Simulation summary

crystal & space group & method & mean atomic volume [Å³ per atom] \\
\hline
monoclinic C$_3$Ge$_2$Si$_4$Sn & Cm & DFT-HSE06 & 15 \\
tetragonal GaGe$_2$Sb & I$\bar{4}$2d & DFT-PBEsol & 26 \\
NbVPd2 & P4/mmm & rMS-RPBEl & 15 \\
MgBiO3 & R-3 & DFT-r2SCAN & 13 \\